gaseous NbFCl2, name: dichlorofluoroniobium; ωB97M-V//ωB97X-D3(BJ); Nb 4d share of the extra electron's orbital in the relaxed anion 84 %; F 2p share of the extra electron's orbital in the relaxed anion 7 %; share of the extra electron's orbital in the relaxed anion that lies outside the free atoms' occupied shells 5 %; root-mean-square radius of the extra electron's orbital in the relaxed anion 1.3 Å
gaseous NbBr5, name: niobium pentabromide; ωB97M-V//ωB97X-D3(BJ); Nb 4d share of the extra electron's orbital in the relaxed anion 67 %; Br 4p share of the extra electron's orbital in the relaxed anion 28 %; share of the extra electron's orbital in the relaxed anion that lies outside the free atoms' occupied shells 5 %; root-mean-square radius of the extra electron's orbital in the relaxed anion 1.7 Å